DFT results

Rh2YCa (#123) was studied in TM, where its density of states N(E) averaged over approximately E_F ± 0.2 eV equals 0.368 states/eV per atom and its average Fermi velocity equals 7.584 10⁵ m/s.

Within r2SCAN+SOC, ZrPdAs2 (#129) is found to have a density of states N(E) averaged over approximately E_F ± 0.2 eV of 0.561 states/eV per atom.

Al substituting for Nb (5-fold site) in gamma-Nb4N3 (I4/mmm) (1 in 20) was studied in DFT (r2SCAN), where its substitution energy equals 0.78 eV.

Within DFT (r2SCAN), SnZrS4 (#74) is found to have a calculated electronic band gap of 0.68 eV.

The (001) facet of ZrCdF6 (#225) (4.2 Å thick layer) was studied in GAM, where its valence band maximum below the vacuum level equals 9.08 eV.

Zr substituting for Bi in BiGaO3 (Pcca) (1 in 8) was studied in DFT (PBEsol), where its net spin magnetisation per cell equals 1 Bohr magnetons and its maximum local spin moment equals 0.101 Bohr magnetons.

Within DFT (r2SCAN), the (10-10) facet of AlYMg (#189) (12.6 Å thick layer) is found to have a calculated electronic band gap of 0.00 eV.

Cd substituting for Ga in Rb3GaF6 (P-1) (1 in 4) was studied in hybrid DFT (HSE06), where its calculated largest eigenvalue gap in the neighborhood of the Fermi level equals 5.702 eV, its calculated electronic gap between occupied and empty levels equals 1.044 eV, its net spin magnetisation per cell equals 1 Bohr magnetons and its maximum local spin moment equals 0.257 Bohr magnetons.

Within r2SCAN+D3(BJ), TiSc3N4 (#65) is found to have a density of states N(E) averaged over approximately E_F ± 0.4 eV of 0.188 states/eV per atom.

Within DFT (r2SCAN), substitutional Cd on the Ge site (CdGe) in stannite ZnCu2GeS4 (#121) (1/4 substitution) is found to have a substitution energy of 0.46 eV.

A neutral vacant O site (VO) (next to 2 Fe) in SnFe2Sr3O9 (#147) (45-atom host supercell, chemical potentials taken from the elemental phases) was studied in DFT (PBEsol), where its formation enthalpy equals 1.60 eV.

SnRh2Y (#194) was studied in HISS, where its density of states N(E) averaged over approximately E_F ± 0.4 eV equals 0.483 states/eV per atom.